| crystal | symmetry | case | theory | remark | result |
|---|---|---|---|---|---|
| a single Pt adatom on Ta(110) under 3% of biaxial compression | - | - | transition-state theory on r2SCAN+rVV10 | not checked against measurements | hopping rate per path in the easiest direction at 25 °C 10 s⁻¹; hopping rate per path in the easiest direction at 100 °C 1700 s⁻¹; hopping rate per path in the easiest direction at 250 °C 590000 s⁻¹; hopping rate per path in the easiest direction at 400 °C 1.5e+07 s⁻¹ |
| non-polar orthorhombic (Pbcn) HfO2 with Sr on 6.25% of the cation sites and compensating vacancies on 3.12% of the O sites, with the dopants filling adjacent cation planes in turn, normal to the polar phase's c axis | - | σ = 0, Hf30Sr2O62 supercell | DFT (PBEsol) | not checked against measurements | minimum pseudocubic lattice parameter 4.943 Å; intermediate pseudocubic lattice constant 5.218 Å; maximum pseudocubic lattice parameter 5.668 Å |
| HfZrO4 | No. 7 | La_Zr-V_O pair, O position, neighbour shell 1 Hf + 2 Zr averaging 2.11 Å, spin moment 0 μB at q = -1, 1 μB at q = -2 | HSE06 + one-dimensional multiphonon theory | one charge is never the lowest (negative U); such values missed their lab check badly, and real capture can be far faster | electron-capture cross section of the -1 charge state at 300 K, direct multiphonon process 7.9e-18 cm²; electron-capture cross section of the -1 charge state at 150 K, direct multiphonon process 1.7e-18 cm²; electron-capture cross section of the -1 charge state at 450 K, direct multiphonon process 1.6e-17 cm²; electron capture coefficient Cn at 300 K by direct multiphonon capture, initial charge state -1 6.8e-11 cm³/s; local Arrhenius activation energy of the electron-capture cross-section σn at about 300 K, trap charge -1 before capture 0.05 eV |
| the gas-phase ligand exchange MoOCl4 + Al(N(CH3)2)3 → MoO(N(CH3)2)Cl3 + Al(N(CH3)2)2Cl | - | - | transition-state theory with Eckart tunneling on PW6B95-D3(BJ)//ωB97X-D3(BJ) (ωB97X-V for some structures) | not checked against measurements; in ωB97M-V at 300 °C it's limited by collisions, so only an upper bound; overstated, as the saddle lies below the reactants | log10 rate constant (cm3 molecule-1 s-1, 100 °C, high-P limit) -9.7; log10 rate constant (cm3 molecule-1 s-1, 200 °C, high-P limit) -9.6; log10 rate constant (cm3 molecule-1 s-1, 300 °C, high-P limit) -9.6; log10 rate constant (cm3 molecule-1 s-1, 400 °C, high-P limit) -9.8 |
| wurtzite AlN | - | Zn_Al center, charge 0, spin 1/2, about C3v symmetry, nucleus: Al with 4 N at 1.89 to 1.90 Å, 2.89 Å from the atom with the most spin | HSE06 hybrid DFT | the isotropic part lacks core polarization | isotropic ²⁷Al HFCC 6.52 MHz; ²⁷Al anisotropic hyperfine constant b (A∥ = a + 2b) 0.40 MHz |
| amorphous Ga-Zn oxide (Ga:Zn = 1:5) | - | Zn atom (bonded to 4 O; 3.87 Å from the defect) at interstitial H (charge -1; as a hydroxyl; nearest metals Zn at 2.3 Å, Zn at 2.3 Å, Zn at 2.4 Å, Zn at 2.4 Å and Zn at 2.5 Å) | r2SCAN meta-GGA | such values missed their lab check; a learned potential made the glass; it may ionize in a larger cell; metals trap two of the electrons, and in HSE06 such forms are almost never as stable as charge +1; includes a lasting rearrangement of the glass | ⁶⁷Zn NQCC (C_Q) 30.4 MHz; electric field gradient asymmetry parameter 0.35 |
| Ru(0001), with a quarter layer of O in hcp hollows (2×2) | - | I atom (bonded to Si) of intact adsorbed SiI4, coverage 0.99 per nm² | r2SCAN ΔSCF on r2SCAN+rVV10 geometries | not checked against measurements; at best metastable, as a reacted form is lower; a charge-transfer final state, so the main line may lie higher | I 3d5/2 binding energy shift relative to I bonded to Si in gas-phase SiI4 (work function of the adsorbate-free surface added) -2.07 eV; electronic relaxation part of the work-function-corrected iodine 3d5/2 XPS shift vs. I attached to Si in SiI4 vapour (Φ of the adsorbate-free surface added) -2.35 eV |
| a-HfO2/a-InGaZnO4 stack | - | O atom (bonded to 3 Hf at 2.10 to 2.13 Å; 4.4 Å from the defect's centre; 4.4 Å into the amorphous HfO2 from the interface) at interstitial O (charge -2; 5.8 Å into the amorphous HfO2 from the interface) in a stack | HSE06 ΔSCF | atoms' shifts narrowly missed their lab check; one small model of the interface; includes a wider rearrangement of the stack; atoms move off their sites | O 1s core-level shift (CLS) referenced to the same atom in the defect-free cell 0.48 eV |